Simulation summary

Sn2Ge2Te7Se (P1) by WC (remark: doubtful: it includes the strain energy of another functional's geometry) => energy of mixing from SnGeSe4 and SnGeTe4 in the P-42c structure -9.123 meV/atom